DFT results

| Compound | Space group | System | Functional | Remark | Result |
|---|---|---|---|---|---|
| Al$_7$BN$_8$ | Cm | Mn$_{\mathrm{i}}$ center, atomically ordered alloy | DD-RSH-CAM | a lower state may be missing; a further charge may be stable; this method missed its lab check | max. stable charge state q 3 e |
| Zn$_4$SeS$_3$ | P-43m | Ge$_{\mathrm{S}}$ center, atomically ordered alloy | hybrid DFT (HSE06) | a further charge may be stable | max. stable charge state q 4 e; lowest value of q among the stable charge states -2 e |